Formula, Symmetry, Theory, Remark, Formation energy [eV/atom]
Ba4Mg2P3Cl3, C2/m, WC, doubtful: it includes the strain energy of another functional's geometry, -1.4
LiCuAl10O16, P2/m, RPBE, doubtful: it includes the strain energy of another functional's geometry, -2.6